First-principles data

Calculations on a surface Ru atom (bonded to 9 Ru, and to N of the adsorbate; 0.1 Å above the adsorbate-free surface's top heavy atom) beside intact adsorbed SiMe3(NEt2) on clean Ru(0001) surface (surface concentration Γ = 0.99 nm⁻²) with r²SCAN+rVV10 yield a shortest bond length Ru-Ru of 2.62 Å, a longest bond length Ru-Ru of 2.74 Å and a bond length Ru-N (to the adsorbate) of 2.51 Å.